Calculated properties

Calculations on silicon on the gallium site (Si<sub>Ga</sub>) (site 2 of 3) in tetragonal HfRh<sub>4</sub>Ga<sub>3</sub> (#123) (sublattice concentration 1/12) with DFT-PBEsol yield a ΔE<sub>sub</sub> of 0.2 eV.
Calculations on gallium on the aluminum site (Ga<sub>Al</sub>) (next to 3 Al, 2 Ni and 3 Pt) in trigonal PtNi<sub>3</sub>Cu<sub>2</sub>Al<sub>4</sub> (#156) (sublattice concentration 1/16) with r2SCAN+SOC (remark: doubtful: it includes the strain energy of another functional's geometry) yield a ΔE<sub>sub</sub> of 0.4 eV.